Computed values

We ran a mean-field microkinetic model on r2SCAN+rVV10//rev-vdW-DF2 (worse than guessing on published processes) on thermal ALD of MoSi<sub>2</sub> by sequential MoO<sub>2</sub>Cl<sub>2</sub> and then SiH<sub>4</sub> exposures on Mo/Si-terminated tetragonal-phase MoSi<sub>2</sub>(110) (doses: 10 Pa for 2 s then 100 Pa for 10 s, with 5 s purges) (remark: this model missed its lab check; some by-products' volatility is assumed; no growth of MoSi2, with solid SiO2 favoured; that may be false, as this functional puts deposition too far uphill) and found that its net Mo gain per ALD cycle at a substrate temperature of 100 °C is 0.00 atoms/nm², its net Si gain per ALD cycle at a substrate temperature of 100 °C is 0.00 atoms/nm², its net Mo gain per ALD cycle at a substrate temperature of 300 °C is 0.00 atoms/nm², its net Si gain per ALD cycle at a substrate temperature of 300 °C is 0.00 atoms/nm², its net Mo gain per ALD cycle at a substrate temperature of 400 °C is 0.00 atoms/nm² and its net Si gain per ALD cycle at a substrate temperature of 400 °C is 0.00 atoms/nm².

We ran a mean-field microkinetic model on RPBE//rev-vdW-DF2 (worse than guessing on published processes) on thermal-mode ALD Mo on Mo(321) (precursor: Mo(CO)6, co-reactant: O3) (doses: 10 Pa for 2 s then 100 Pa for 10 s, with 5 s purges) (remark: this model missed its lab check; the growth of metal is probably false, as such processes give oxides; every site acts as a step edge in the model; the model has no sink for the precursor's carbon, so any that stays limits growth; saturation is unsure, as dense layers rebuild the surface; unlimited, CVD-like growth from an endless supply of gas, with solid Mo2C favoured; the outcome rests on a by-product's vapour pressure, which is very unsure) and found that its net Mo gain per ALD cycle at a substrate temperature of 300 °C is 22000 atoms/nm².